Simulation summary

crystal; space group; case; theory; remark; emission FWHM at 300 K for electron capture in charge state 0 [eV]
1T-HfS2; P-3m1; Bi on Hf's site; DD-RSH-CAM; "may be too shallow; a less sure level; this method missed its lab check on levels"; 0.31
tetragonal barium titanate; -; Rh_Ti; DD-RSH-CAM; "the perfect host is probably unstable at 0 K; a charge may not be stable"; 0.69